When ordered BaGa2Se0.5S1.5Te2 in Pm is calculated with HSE06 (remark: doubtful: it includes the strain energy of another functional's geometry), the enthalpy of mixing ΔH_mix from the Cccm end members BaGa2Se2Te2 and BaGa2S2Te2 is 0.004 meV/atom.
When Ga2BaSeSTe2 in Ama2 is calculated with r²SCAN+D3(BJ)-ATM (remark: doubtful: it includes the strain energy of another functional's geometry), the enthalpy of mixing ΔH_mix from the Cccm end members BaGa2Se2Te2 and BaGa2S2Te2 is 0.908 meV/atom.
We ran PBE0 on ordered BaGa2Se1.5S0.5Te2 in Pm (remark: doubtful: it includes the strain energy of another functional's geometry) and found that its enthalpy of mixing ΔH_mix from the Cccm end members BaGa2Se2Te2 and BaGa2S2Te2 is 0.053 meV/atom.